| Compound | Space group | System | Method | Incompressibility [GPa] |
|---|---|---|---|---|
| antifluorite dilithium selenide | - | +0.8% uniaxial strain along [001] | DFT (PBEsol) | 35 |
| Ca2PbN2 | I4/mmm | - | DFT (PBEsol) | 83 |